When the gas-phase dissociation Cr(CO)5(NCMe) → Cr(CO)5 + MeCN (NCMe: acetonitrile) is calculated with B2GP-PLYP-D3(BJ)//ωB97X-D3(BJ) (remark: not checked against measurements), the D_0 is 1.56 eV. We ran CCSD(T)//ωB97X-D3(BJ) on the gas-phase dissociation Ni(MeCp)F → NiF + MeCp (remark: not checked against measurements) and found that its D_0 is 3.99 eV. We ran PBE0-D3(BJ)//ωB97X-D3(BJ) on the gas-phase dissociation MnCp(C2H4)(CO)2 → MnCp(CO)2 + C2H4 (remark: not checked against measurements; the double hybrid and the other functionals disagree; a ground state's spin is unsure) and found that its D_0 is 1.17 eV. We ran ωB97M-V//ωB97X-D3(BJ) on the gas-phase dissociation CoCp(CO)(CNMe) → CoCp(CNMe) + CO (CNMe: methyl isocyanide) (remark: not checked against measurements) and found that its D_0 is 1.05 eV. We ran B2GP-PLYP-D3(BJ)//ωB97X-D3(BJ) on the gas-phase dissociation Ti(C5Me5)H3 → Ti(C5Me5)H2 + H (remark: not checked against measurements) and found that its D_0 is 2.51 eV. When the gas-phase dissociation GaMe3(thf) → GaMe2(thf) + CH3 (thf: tetrahydrofuran) is calculated with B2GP-PLYP-D3(BJ)//ωB97X-D3(BJ) (remark: not checked against measurements), the D_0 is 3.36 eV. When the gas-phase dissociation AlCl2(OtBu) → AlCl2 + OtBu is calculated with CCSD(T)//ωB97X-D3(BJ) (remark: not checked against measurements), the D_0 is 5.06 eV. We ran ωB97M-V//ωB97X-D3(BJ) on the gas-phase dissociation IrCp(vtms)(CO) → IrCp(vtms) + CO (vtms: vinyltrimethylsilane) (remark: not checked against measurements; far from the other functionals) and found that its D_0 is 2.07 eV. When the gas-phase dissociation triaz → (CH3)2CHNNN + iPr (parent molecule: the neutral radical of the 1,3-diisopropyltriazenido ligand) is calculated with CCSD(T)//ωB97X-D3(BJ) (remark: not checked against measurements), the D_0 is 0.62 eV. We ran CCSD(T)//ωB97X-D3(BJ) on the gas-phase dissociation GeH3(NEt2) → GeH2(NEt2) + H (remark: not checked against measurements) and found that its D_0 is 3.38 eV. When the gas-phase dissociation Mo(NtBu)Me → MoMe + NtBu is calculated with CCSD(T)//ωB97X-D3(BJ) (remark: not checked against measurements; some of this molecule's thresholds have a large triples correction), the D_0 is 4.47 eV. When the gas-phase dissociation TaO(OH)(OtBu)2 → Ta(OH)(OtBu)2 + O is calculated with r²SCAN-D4//ωB97X-D3(BJ) (remark: not checked against measurements), the D_0 is 8.27 eV. When the gas-phase dissociation Zn(dmp)2 → Zn(dmp) + dmp (dmp: 3-dimethylaminopropyl) is calculated with B2GP-PLYP-D3(BJ)//ωB97X-D3(BJ) (remark: not checked against measurements), the D_0 is 3.32 eV. When the gas-phase dissociation CoCp(C4H6) → Co(C4H6) + Cp (ligand: butadiene) is calculated with r²SCAN-D4//ωB97X-D3(BJ) (remark: not checked against measurements; the double hybrid and the other functionals disagree; a ground state's spin is unsure), the D_0 is 4.23 eV. We ran r²SCAN-D4//ωB97X-D3(BJ) on ScCl3(thf) → ScCl2(thf) + Cl in the gas phase (thf: tetrahydrofuran) (remark: not checked against measurements) and found that its D_0 is 5.33 eV. When the gas-phase dissociation Ta(vinyl)Cl4 → Ta(vinyl)Cl3 + Cl is calculated with CCSD(T)//ωB97X-D3(BJ) (remark: not checked against measurements), the D_0 is 3.76 eV. When the gas-phase dissociation PMe2(tBu) → PMe2 + tBu is calculated with ωB97M-V//ωB97X-D3(BJ) (remark: not checked against measurements), the D_0 is 2.82 eV. We ran r²SCAN-D4//ωB97X-D3(BJ) on the gas-phase dissociation VCl3(NEt2) → VCl3 + NEt2 (remark: not checked against measurements) and found that its D_0 is 2.93 eV. When gas-phase Cr(CO)4(OH2) fragmentation yielding Cr(CO)4 and H2O is calculated with r²SCAN-D4//ωB97X-D3(BJ) (remark: not checked against measurements), the D_0 is 1.10 eV. When the gas-phase dissociation CuCp(OH2) → Cu(OH2) + Cp is calculated with CCSD(T)//ωB97X-D3(BJ) (remark: not checked against measurements), the D_0 is 3.39 eV. We ran ωB97M-V//ωB97X-D3(BJ) on the gas-phase dissociation MgCp(SiMe3) → Mg(SiMe3) + Cp (remark: not checked against measurements) and found that its D_0 is 3.67 eV. We ran ωB97M-V//ωB97X-D3(BJ) on the gas-phase dissociation NiMe2(tmeda) → NiMe2 + tmeda (tmeda: tetramethylethylenediamine) (remark: not checked against measurements; a ground state's spin is unsure) and found that its D_0 is 1.73 eV. We ran r²SCAN-D4//ωB97X-D3(BJ) on the gas-phase dissociation Ga(OH)(Me-amd)2 → Ga(Me-amd)2 + OH (Me-amd: N,N'-dimethylacetamidinato) (remark: not checked against measurements) and found that its D_0 is 4.43 eV. When the gas-phase dissociation CoH(cod) → CoH + cod (cod: 1,5-cyclooctadiene) is calculated with ωB97M-V//ωB97X-D3(BJ) (remark: not checked against measurements; a ground state's spin is unsure), the D_0 is 1.48 eV.